Simulation summary

When MgAg8Sn2 (C2/m, #12) is calculated with r2SCAN meta-GGA, the enthalpy of formation is -0.01 eV per atom. When a neutral Al-on-Ti antisite (site 2 of 3) in Ti5TaAl2C4 (P-3m1) (48-atom cell, from the pure elements) is calculated with N12 (remark: doubtful: it includes the strain energy of another functional's geometry), the ΔEf is 2.00 eV.